Calculated properties

We ran r2SCAN on tetragonal mercury cadmium telluride (HgCdTe2) in P-4m2 and found that its fixed-lattice el-ph contribution to dE_g/dT at 300 K is 0.11 meV/K, its band gap ZPR at fixed lattice parameters is -15 meV and its fixed-lattice el-ph ΔE_g(300 K) including ZPR is 31 meV. We ran r2SCAN on orthorhombic indium aluminum nitride (In2AlN3) in Cmc2_1 and found that its rms displacement of In along the a axis at 298 K is 0.065 Å, its RMS atomic displacement (In, b axis, 298 K) is 0.066 Å, its u_rms of In along c at 298 K is 0.070 Å, its rms displacement of Al along the a axis at 298 K is 0.061 Å, its RMS atomic displacement (Al, b axis, 298 K) is 0.061 Å and its u_rms of Al along c at 298 K is 0.063 Å. We ran r2SCAN on tetragonal palladium aluminum chromium oxide (PdAlCrO6) in P4_2nm (at a temperature of 300 K) and found that its lattice thermal conductivity is 27 W m⁻¹ K⁻¹, its lattice thermal conductivity κ_l in the absence of isotopic disorder is 28 W m⁻¹ K⁻¹, its phonon thermal conductivity κ_ph in grains of size 100 nm is 14 W m⁻¹ K⁻¹, its thermal diffusivity of the lattice is 9.2 mm²/s, its isochoric heat capacity per unit volume is 2.99 MJ/(m³ K) and its heat-capacity-weighted phonon–phonon linewidth in per cent of frequency is 0.81. We ran r2SCAN on rhombohedral Mg2InSbO6 in R3 and found that its root-mean-square displacement of Mg along one axis at 298 K is 0.071 Å, its root-mean-square displacement of In along one axis at 298 K is 0.061 Å, its root-mean-square displacement of Sb along one axis at 298 K is 0.052 Å and its root-mean-square displacement of O along one axis at 298 K is 0.071 Å.